DFT results

Ga4GeS4 [Pa-3] by r2SCAN+rVV10 => ρ 4.26 g/cm^3, decomposition energy (negative if stable) 1 meV per atom, cohesive energy of the solid 3.85 eV atom⁻¹
NiAs-type NiTe [P63/mmc] by r2SCAN+rVV10 => ρ 8.59 g/cm^3, decomposition energy (negative if stable) 35 meV per atom, cohesive energy of the solid 3.88 eV atom⁻¹, total density of states (TDOS) at E_F 0.65 per eV per atom; vs measured: density = 8.47 g/cm³ (imgreite, calculated from X-ray cell), cohesive energy = 660 kJ/mol, or 3.42 eV per atom (heats of formation)
Sr₄SbAsO [I4mm, #107] by r²SCAN => ρ 4.55 g/cm^3, decomposition energy (negative if stable) -3 meV per atom, cohesive energy of the solid 4.05 eV atom⁻¹
Sr₂FeUO₆ [P2₁/c, #14] by r2SCAN+U => ρ 6.81 g/cm^3, decomposition energy (negative if stable) -2 meV per atom
cubic NbC by r2SCAN+rVV10 => ρ 7.78 g/cm^3, decomposition energy (negative if stable) -5 meV per atom, cohesive energy of the solid 7.91 eV atom⁻¹, total density of states (TDOS) at E_F 0.35 per eV per atom; vs measured: density = 7.8 g/cm³ (298 K), cohesive energy = 384 kcal/mol
Y₂In₂S [R3̄m, #166] by r²SCAN => ρ 5.50 g/cm^3, decomposition energy (negative if stable) 197 meV per atom, cohesive energy of the solid 4.26 eV atom⁻¹, total density of states (TDOS) at E_F 0.53 per eV per atom
Ca₃Si₂O₇ [P2₁/c, #14] by r²SCAN => ρ 2.98 g/cm^3, decomposition energy (negative if stable) 5 meV per atom, cohesive energy of the solid 6.26 eV atom⁻¹; vs measured: density = 2.99 g/cm³ (rankinite, from X-ray cell)
Dy₂NiTcO₆ [P2₁/c, #14] by r2SCAN+U => ρ 8.39 g/cm^3, decomposition energy (negative if stable) -7 meV per atom
ordered Cs₀.₆Na₀.₄I [Immm, #71] by r2SCAN+rVV10 => ρ 4.12 g/cm^3, decomposition energy (negative if stable) 22 meV per atom, cohesive energy of the solid 2.82 eV atom⁻¹
Ba₃Lu₂O₅Te [P4/mmm, #123] by r²SCAN => ρ 7.18 g/cm^3, decomposition energy (negative if stable) -5 meV per atom, cohesive energy of the solid 6.03 eV atom⁻¹
HgIn₂Se₃ [C2/m, #12] by r2SCAN+rVV10 => ρ 5.91 g/cm^3, decomposition energy (negative if stable) 56 meV per atom, cohesive energy of the solid 2.86 eV atom⁻¹
Rh4Zn3As [P4/mmm] by r²SCAN => ρ 10.56 g/cm^3, decomposition energy (negative if stable) 33 meV per atom, cohesive energy of the solid 4.11 eV atom⁻¹, total density of states (TDOS) at E_F 0.25 per eV per atom
Zn₂OSe [I4̄2d, #122] by r²SCAN => ρ 5.71 g/cm^3, decomposition energy (negative if stable) 102 meV per atom, cohesive energy of the solid 3.22 eV atom⁻¹
BaSrZrNbO₆ [F4̄3m, #216] by HSE06 => ρ 6.05 g/cm^3, decomposition energy (negative if stable) 61 meV per atom
Rb₂SnO₂ [P2₁2₁2₁, #19] by r2SCAN+rVV10 => ρ 4.53 g/cm^3, decomposition energy (negative if stable) -13 meV per atom, cohesive energy of the solid 3.73 eV atom⁻¹
La₂TiO₅ [Pnma, #62] by r²SCAN => ρ 5.44 g/cm^3, decomposition energy (negative if stable) -24 meV per atom, cohesive energy of the solid 7.02 eV atom⁻¹; vs measured: density = 5500 kg/m³
AuCu3-type YPt₃ by r²SCAN => ρ 16.24 g/cm^3, decomposition energy (negative if stable) -71 meV per atom, total density of states (TDOS) at E_F 0.72 per eV per atom
BaAl₂O₄ [P6₃22, #182] by r²SCAN => ρ 4.07 g/cm^3, decomposition energy (negative if stable) -20 meV per atom, cohesive energy of the solid 6.26 eV atom⁻¹; vs measured: BaAl2O4 (P63): density = 3.99 g/cm³
Nd₄O₄Se₃ [Amm2, #38] by HSE06+D3 => ρ 6.89 g/cm^3, decomposition energy (negative if stable) -19 meV per atom; vs measured: density = 6.86 g/cm³ (X-ray density)
ZnInCl3 [P1] by rev-vdW-DF2 => ρ 3.47 g/cm^3, decomposition energy (negative if stable) 6 meV per atom
VBO₄ [P2₁, #4], no spin by r²SCAN => ρ 2.49 g/cm^3, cohesive energy of the solid 6.19 eV atom⁻¹
Ga₂Se₃ [P3̄m1, #164] by HSE06+D3 => ρ 5.93 g/cm^3, decomposition energy (negative if stable) 149 meV per atom
ScNiB₄ [Pbam, #55] by r²SCAN => ρ 4.66 g/cm^3, decomposition energy (negative if stable) -29 meV per atom, cohesive energy of the solid 6.18 eV atom⁻¹, total density of states (TDOS) at E_F 0.30 per eV per atom
Sc₃Cu [Pnma, #62] by r²SCAN => ρ 3.94 g/cm^3, decomposition energy (negative if stable) 20 meV per atom, cohesive energy of the solid 4.12 eV atom⁻¹, total density of states (TDOS) at E_F 0.39 per eV per atom